FeSi-type RuSi [P213], temperature: 300, mass of: Si, mass: 72.6 | Boltzmann equation in r²SCAN, with Si's mass set to 72.6 | r2SCAN Boltzmann-transport lattice thermal conductivity κ_lat at room temperature, averaged over x, y and z, with the mass of one element artificially changed: 11.23 W/mK | phonon thermal conductivity κ_ph in the highest-κ direction at room temperature, from the Boltzmann equation with r2SCAN and a modified mass for one element: 11.23 W/mK | lowest directional κ_L at room temperature (r2SCAN, phonon BTE, mass of one element altered): 11.23 W/mK | κ_lat anisotropy ratio (max/min) at room temperature from the r2SCAN phonon BTE with mass substitution on a single element: 1.00 | mean phonon thermal conductivity of the isotopically pure crystal at room temperature from the Boltzmann transport equation in r2SCAN, with the mass of one element altered: 11.73 W/mK | average phonon linewidth-to-frequency ratio at room temperature from the r2SCAN Boltzmann transport equation with the mass of one element modified: 0.54 %
orthorhombic VCoB3 (010) [Cmcm], non-spin-polarized | DFT-r2SCAN | workfunction: 5.08 eV
rhombohedral TbCu3S3 [R-3] | DFT-HSE06 (remark: 4f levels left out) | calculated direct gap E_g^dir: 2.47 eV | calculated SOC-corrected band gap: 2.12 eV; vs observed: TbCu3S3 (trigonal, P-3): band gap = 1.62 eV (conductivity)
cubic La3Au3Bi4 (211) [I-43d] | DFT-r2SCAN | surface energy γ: 0.83 J/m^2
trigonal Mg3MnTe4 [P-3m1] | DFT-HSE06 | calculated E_gap: 1.53 eV
monoclinic Sr2MnWO6 [P2_1/c] | r²SCAN+U | compression modulus: 139 GPa
tetragonal Fe3Pd4 [I4/mmm] | DFT-PBEsol | smallest principal value of the phonon-limited resistivity tensor at room temperature: 2.70 micro-ohm cm | mean spin polarization of the phonon-limited electrical conductivity: 89 % | unsigned mean current spin polarisation with phonon scattering alone: 89 % | max. current spin polarization P_max over all directions (e–ph scattering only): 94 %
CaAl2O4 [P21] | r²SCANh | static dielectric constant: 8.6
tetragonal MnGa2Se4 [I-42m] | DFT-r2SCAN | shear modulus: 21 GPa | Young's modulus E: 54 GPa
Mg2Cd3TeS4 [Cmc21], temperature: 300, grain: 20, mass of: Mg, mass: 112.4 | Boltzmann equation in r²SCAN, with Mg's mass set to 112.4 | r2SCAN Boltzmann-transport lattice thermal conductivity κ_lat at room temperature, averaged over x, y and z, with the mass of one element artificially changed: 4.23 W/mK | phonon thermal conductivity κ_ph in the highest-κ direction at room temperature, from the Boltzmann equation with r2SCAN and a modified mass for one element: 5.03 W/mK | lowest directional κ_L at room temperature (r2SCAN, phonon BTE, mass of one element altered): 3.51 W/mK | κ_lat anisotropy ratio (max/min) at room temperature from the r2SCAN phonon BTE with mass substitution on a single element: 1.43 | mean phonon thermal conductivity of the isotopically pure crystal at room temperature from the Boltzmann transport equation in r2SCAN, with the mass of one element altered: 4.41 W/mK | average phonon linewidth-to-frequency ratio at room temperature from the r2SCAN Boltzmann transport equation with the mass of one element modified: 1.12 %
orthorhombic LaFeO3 | Boltzmann equation in r²SCAN | ratio of coherence conductivity κ_c to total lattice thermal conductivity κ_L at room temperature (BTE with the r2SCAN functional): 13.66 % | average phonon linewidth-to-frequency ratio at room temperature from the Boltzmann transport equation with r2SCAN: 3.52 %
Fe8Ga2Ge [C2/m], (112) surface | DFT-r2SCAN | workfunction: 4.66 eV